HSE06 gives an O vacancy near the amorphous SiO2/β-Ga2O3(-201) interface (1.0 Å into the β-Ga2O3 from interface 1, at a site bonded to 3 Ga + 1 Si) (remark: one site in one model; a metastable level; this method missed its lab check) an ε(+1/0) above the β-Ga2O3 valence band maximum of 3.41 eV, a transition level below conduction band of β-Ga2O3 (+1/0) of 0.78 eV, an ε(+1/0) − E_VBM, a-SiO2 of 4.27 eV and a depth of the (+1/0) defect level below the conduction band edge of amorphous SiO2 of 3.20 eV.
TASK gives C on O's site near the interface of amorphous Al2O3 on β-Ga2O3(-201) (3.4 Å into the β-Ga2O3 from interface 1) (remark: one site in one model; a metastable level in HSE06; the same calculation in HSE06 missed its lab check) an ε(+1/0) above the β-Ga2O3 valence band maximum of 2.05 eV and an ε(0/-1) above the β-Ga2O3 valence band maximum of 2.32 eV.